Formula  Case  Method  Remark  Vertical 2D polarization (up is positive) [pC/m]  Change in electrostatic potential from the vacuum below to the vacuum above [V]
monolayer α-In2Se3-type Al2SSe2 whose planes run S, Al, Se, Al, Se from the bottom  relaxed from polar initial positions, fourfold metal on the lower side, sixfold on the upper  HSE06 on r²SCAN+rVV10 geometries  not checked against measurements; another form is lower than the polar one  -17.95  -2.027
1L Ga2SSe2 (α-In2Se3 prototype, bottom→top Se-Ga-S-Ga-Se)  relaxed from polar initial positions, fourfold metal on the lower side, sixfold on the upper  HSE06 on r²SCAN+rVV10 geometries  not checked against measurements  -12.77  -1.442